Calculated properties

compound & case & functional & remark & preferred charge state for a Fermi level at the Si valence-band edge [e] & most stable charge state for a Fermi level at the Si conduction-band edge [e] \\
\hline
Si vacancy near the Si$_2$N$_2$O/Si(001) interface & d = 3.5 Å into Si from interface 2, 4 bonded Si neighbours & r2SCAN & one site in one model; shallow levels aren't counted; a nearby site is lower; a lower state of another sort isn't counted; includes a wider rearrangement of the stack; the carrier is trapped on other atoms nearby; its rebonding leaves an atom further out short of a bond & 1 & -2 \\
V_Si + 3 H near the HfSiO$_4$/Si(001) interface & 3.1 Å below the upper HfSiO$_4$/Si(001) interface (interface 1), in the Si & HISS & one site in one model; shallow levels aren't counted & 1 & -1 \\
a Si vacancy with added H near the interface of Si4O5N2 on Si(001) & 3.4 Å into the Si from interface 1 & TASK & one site in one model; shallow levels aren't counted & 0.00 & -1 \\
substitutional Au on the Si site near the Si(001) surface covered with SiO$_2$ & 3.6 Å deep in Si, measured from interface 1 & TASK & one site in one model; shallow levels aren't counted & 0.00 & -1 \\
oxygen vacancy near the interface of silicon (001) with Al$_2$O$_3$ & interface 2 (bottom Si(001) face against a-Al$_2$O$_3$), d = 5.3 Å into the Al$_2$O$_3$, site bonded to 3 Al atoms & HSE06 & one site in one model; shallow levels aren't counted; includes a wider rearrangement of the stack; a lower structure may be missing & 2 & 0.00 \\
H interstitial near the interfaces of a Hf$_{0.5}$Zr$_{0.5}$O$_2$/SiO$_2$/Si(001) gate stack & 2.3 Angstrom into the amorphous Hf$_{0.5}$Zr$_{0.5}$O$_2$ layer from interface 2, the first SiO$_2$–Hf$_{0.5}$Zr$_{0.5}$O$_2$ interface, bonded to 1 O at charge +1, to 2 Hf at charge -1 & r2SCAN & one site in one model; shallow levels aren't counted; includes a wider rearrangement of the stack & 1 & -1 \\
N on Si's site near the interface of Si3N4 on Si(001) & 2.1 Å into the Si from interface 1 & r2SCAN & one site in one model; shallow levels aren't counted; includes a wider rearrangement of the stack & 1 & -1 \\
Si vacancy near the HfO$_2$/Si(001) interface & 3.0 Å into the Si from interface 2, the lower (001) face of Si against HfO2, at a site bonded to 4 Si & HSE06 & one site in one model; shallow levels aren't counted; a nearby site is lower; a lower state of another sort isn't counted; a broken-symmetry spin state & 1 & -1 \\